Simulation summary

Within r²SCAN+rVV10, m-phase HfO2 (P21/c), V dopant at 12.5% of cation sites, compensating cation vacancies at 3.12% of cation sites (stress-free, Hf27V4O64 SQS supercell, one configuration) is found to have an average dynamical charge of V, Born (transverse) of 5.08 e, an average dynamical charge of Hf, Born (transverse) of 5.24 e and an average dynamical charge of O, Born (transverse) of -2.53 e.

m-phase ZrO2 (P21/c), V dopant at 12.5% of cation sites, compensating cation vacancies at 3.12% of cation sites (stress-free, Zr27V4O64 SQS supercell, one configuration) was studied in r²SCAN+rVV10, where its average dynamical charge of V, Born (transverse) equals 5.14 e, its average dynamical charge of Zr, Born (transverse) equals 5.40 e and its average dynamical charge of O, Born (transverse) equals -2.60 e.